First-principles data

According to PBEsol ΔSCF on HSE06 geometries, a Ge atom (bonded to 3 Si at 2.40 to 2.55 Å; 2.1 Å from the defect's centre; 7.7 Å into the Si0.5Ge0.5 from the other interface) at a Si vacancy (charge 0; 7.7 Å into the Si0.5Ge0.5 from the interface) in a stack of heteroepitaxial Si0.5Ge0.5 on Si(001) constrained to the substrate's in-plane lattice constant (remark: atoms' shifts narrowly missed their lab check; one small model of the interface) has a Ge 2p core-level shift (CLS) referenced to the same atom in the defect-free cell of -0.21 eV, a ΔEB^initial(Ge 2p) vs. the same atom without the defect of 0.02 eV and a ΔEB^final(Ge 2p), screening term only, vs. the same atom without the defect of -0.23 eV.

At the HSE06 + transition-state theory with a kT/h prefactor level, a near-interface As dangling bond backed by Al, Ga and In (one each) in an Al2O3 on As-terminated In0.5Ga0.5As(001) stack (1.0 Å into the In0.5Ga0.5As from interface 2, the lower As-terminated (001) face of In0.5Ga0.5As against Al2O3, total charge -1, reaction: As-H → bare As + H in a nearby bond) (remark: one path at one site in one model; the bonds that change differ from those named; not checked against measurements) shows a common logarithm of the forward rate coefficient in s⁻¹, with zero-point correction, at 125 °C of 1.6, a common logarithm of the forward rate coefficient in s⁻¹, with zero-point correction, at 400 °C of 6.4, a log10 of the reverse-reaction rate per second with zero-point vibrational energy correction, 125 °C of 2.5 and a log10 of the reverse-reaction rate per second with zero-point vibrational energy correction, 400 °C of 7.0.